First-principles data

RPBE on rescaled r²SCAN geometries predicts that a freestanding NW (wire axis ∥ [100], D = 0.83 nm) of OsAl [Pm-3m, cubic] (Al<sub>6</sub>Os<sub>6</sub> per period, 12 atoms in total) (remark: functionals differ widely on its moments; its moments gain little, and may vanish with more k-points) has a g(E<sub>F</sub>), electronic density of states per atom at the Fermi level of 0.967 states/(eV atom).
r²SCAN+rVV10//rev-vdW-DF2 gives the reaction Ru(chd)(CO)3* → Ru(cyclo[CH2CHCHCHCHCH])(CO)3* + H* on Ru/Si-terminated CsCl-type RuSi(110) (chd: 1,3-cyclohexadiene) (remark: the same calculation in rev-vdW-DF2 missed its lab check; the barrier may be too low, as DFT didn't follow the whole path; the barrier may be far too high, as the path may not begin at the reactant's lowest pose) an activation energy (E<sub>a</sub>) relative to the adsorbed reactant state of 2.19 eV.
RPBE on rescaled r²SCAN geometries gives a self-supporting film (orientation (010), thickness 2.43 nm) of HfSi<sub>2</sub> [Cmcm, orthorhombic] (16-atomic-layer slab, Si-terminated on both sides, unrelaxed spacing of 2.10 Å to the subsurface Hf layer) a g(E<sub>F</sub>), electronic density of states per atom at the Fermi level of 0.297 states/(eV atom).
r²SCAN on r²SCAN+rVV10 geometries gives Sc in place of Ti at the 180° domain wall on (100) in tetragonal BaTiO3 (with a and b clamped to SrTiO3, charge -1, defect at (0.5, 0.5, 0.5) of the non-polar parent's cell, one defect per 65 Å² of wall, wall moving held flat) (remark: not checked against measurements) a barrier to domain-wall motion in the defect-free reference, same wall area of 0.337 eV.
GGA-PBEsol predicts that Cu substituting for Sc at the Σ3 (112)[1-10] symmetric tilt grain boundary in L12 Al3Sc (0.61 solute atoms per nm²) (remark: not checked against measurements) has a segregation energy from the same sort of site in bulk Al<sub>3</sub>Sc (negative if bound) at the most stable site of -1.41 eV.
transition-state theory with Eckart tunneling on ωB97M-V//ωB97X-D3(BJ) predicts that the gas-phase reaction SiH2I2 + (CH3)2NNH2 → SiHI2NHN(CH3)2 + H2 (remark: this method missed its lab check on rates) has a log10(k<sub>∞</sub>/k<sub>coll</sub>) at 100 °C of -24.6, a log10(k<sub>∞</sub>/k<sub>coll</sub>) at 200 °C of -21.0, a log10(k<sub>∞</sub>/k<sub>coll</sub>) at 300 °C of -18.5 and a log10(k<sub>∞</sub>/k<sub>coll</sub>) at 400 °C of -16.7.
r²SCAN-D4/SMD//B3LYP-D4 with no outer waters predicts that the aqueous complexation reaction Fe(CN)<sub>2</sub>(H<sub>2</sub>O)<sub>4</sub>⁺ + CN⁻ = Fe(CN)<sub>3</sub>(H<sub>2</sub>O)<sub>3</sub>⁰ + H<sub>2</sub>O (ligand, in any protonation state: cyanide) (remark: the same calculation in ωB97M-V/SMD missed its lab check; the method's mean absolute error on like measurements is 10.1 log units) has a lg K for complex formation at 25 °C of 20.5.
transition-state theory with Eckart tunneling on ωB97M-V//ωB97X-D3(BJ) predicts that the protolytic elimination of HF from TiF<sub>4</sub> + CH<sub>3</sub>SH to form Ti(CH<sub>3</sub>S)F<sub>3</sub> in the gas phase (remark: this method missed its lab check on rates) has a log10(k<sub>∞</sub>/cm³ molecule⁻¹ s⁻¹) at 100 °C of -24.8, a log10(k<sub>∞</sub>/cm³ molecule⁻¹ s⁻¹) at 200 °C of -22.5, a log10(k<sub>∞</sub>/cm³ molecule⁻¹ s⁻¹) at 300 °C of -20.9 and a log10(k<sub>∞</sub>/cm³ molecule⁻¹ s⁻¹) at 400 °C of -19.8.
HSE gives an O vacancy near the interface of HfO<sub>2</sub>/SiO<sub>2</sub> on the Si(001) substrate (second SiO<sub>2</sub>/HfO<sub>2</sub> interface (3), 0.8 Å into the amorphous SiO<sub>2</sub>, mixed site with 2 Hf and 1 Si bonds) (remark: one site in one model) a spin-only total magnetic moment of the supercell, charge state +1 of 1 Bohr magnetons, a shortest Hf–Hf internuclear distance across the vacancy with defect charge q = +1 of 3.19 Å and a maximum Hirshfeld spin moment on a single atom (Hf), charge state +1 of 0.45 Bohr magnetons.
rev-vdW-DF2 gives the sublimation V2(OiPr)8(s) → V2(OiPr)8(g) (crystalline molecular solid, P-1 symmetry, primitive-cell Z = 1) (remark: this method missed its lab check on differences between like compounds) a zero-point energy contribution to the sublimation enthalpy of -2.4 kJ/mol.
HSE06 ΔSCF on r²SCAN geometries gives an O atom (neighbours Zn at 1.87 Å (which has 4 O), Ga at 1.90 Å (3 O), In at 2.04 Å (5 O); 3.27 Å from the defect) at an O vacancy (charge 0; the missing O was bonded to 2 Ga and 1 Zn; nearest metals Zn at 1.6 Å, Ga at 1.7 Å, Ga at 2.3 Å, Ga at 2.8 Å and Zn at 3.7 Å) in amorphous indium gallium zinc oxide with an atomic ratio of In:Ga:Zn = 1:2:1 (remark: not checked against measurements; a learned potential made the glass) an O 1s XPS binding energy shift vs. the mean over O atoms in the defect-free film of -0.24 eV.
r²SCAN+rVV10 predicts that an unsupported 6-cation-layer (111) slab cleaved from ferroelectric o-Hf<sub>0.5</sub>Zr<sub>0.5</sub>O<sub>2</sub> (Pca21) (polar axis c, Hf and Zr in alternate planes, with 1 × (OH⁻ added on the positive face and H⁺ added on the negative face), doped with 1 La for Hf and 1 interstitial H per 45 Å² cell, dopants in the middle layers) (remark: not checked against measurements; sensitive to the arrangement of H; its sign can depend on which middle layer the dopants took) has a ΔE<sub>vac</sub>(doped) − ΔE<sub>vac</sub>(undoped) with ΔE<sub>vac</sub> taken as positive minus negative polar face of -0.22 eV.